First-principles data

| Compound | Symmetry | Case | Method | Remark | Result |
|---|---|---|---|---|---|
| TlO3Cl | R3m | - | r²SCAN | - | calculated band gap 4.93 eV |
| VPd2Au | P4/mmm | +1.5% uniaxial strain along [100] | TM | - | density of states N(E) averaged over approximately E_F ± 0.2 eV 0.871 states/eV per atom; avg. Fermi velocity v_F 4.076 10⁵ m/s; strain energy 2.734 meV/atom; uniaxial stress (+ tensile, − compressive) 3.419 GPa |
| CsAuF6 | R-3m | +1% biaxial strain in the (0001) plane | HSE06 | - | lattice constant a 8.265 Å; unit-cell edge length c 8.156 Å; ρ_calc 4.583 g/cm3; avg. NN distance r_NN 2.065 Å; shortest Au–X distance (X in the first shell) 1.896 Å; longest center-to-vertex distance in the Au coordination polyhedron 1.896 Å |
| Pb3SiGe4 | R3m | - | r²SCAN | without LO-TO splitting | top zone-centre optical mode 408 1/cm |
| CuAuAl2S4 | I-4 | - | r²SCAN | - | atomic volume 19.5 Å3/atom |
| LaIr2B2C | I4/mmm | - | WC | - | density of states N(E) averaged over approximately E_F ± 0.2 eV 0.392 states/eV per atom |
| SrAl4 | I4/mmm | - | HSE06 | - | formation energy per atom -0.01 eV/atom |
| Ac4N2Te3 | C2/m | - | PBEsol | - | lowest optical-branch frequency at the BZ center (negative for an imaginary mode) 51.97 1/cm |
| Pd6Ge2S | P-62m | - | WC | - | calculated band gap 0.00 eV |
| BaRuNiGe2 | I-4m2 | - | HSE06 | - | K_0 69 GPa |
| WO2 (tungsten(IV) oxide) | Fm-3m | +1% biaxial strain in the (001) plane | HSE06 | without LO-TO splitting | top zone-centre optical mode 638 1/cm |
| In2GaP3 | I-4m2 | -0.75% biaxial strain in the (001) plane | PBEsol | - | atomic volume 23.4 Å3/atom |
| Rb2K3NaF6 | C2 | - | r²SCAN | doubtful: the cell and its end members may not have kept one structure | ΔE_mix vs. Immm RbNa2F3 and Immm RbK2F3 14.49 meV/atom |
| Hf2ZrRh | P4/mmm | - | HSE06 | without LO-TO splitting | top zone-centre optical mode 184 1/cm |
| HfSn2Se6 | R-3 | - | BEEF-vdW | - | calculated band gap 0.37 eV |
| Sr2ScSbO6 | C2/m | - | PBEsol | doubtful | hole effective mass m_h* harmonically averaged over directions 1.955 m₀ |